Calculated properties

compound & system & method & remark & E$_{T}$,vert(+1→0) − E$_{V}$(GaAs) [eV] & structural relaxation energy after vertical charging, q = +1 to q = 0 [eV] & mass-weighted structural difference between the equilibrium geometries in charge states +1 and 0 [amu^½ Å] \\
\hline
As_Ga substitutional defect near the HfO$_{2}$/GaAs(110) interface & 1.1 Å into the GaAs from interface 2, the lower (110) face of GaAs against HfO2, at a site bonded to 3 As + 1 O & HSE06 & one site in one model; one charge is only metastable; this method missed its lab check; includes rebonding & 0.37 & 0.48 & 13.3 \\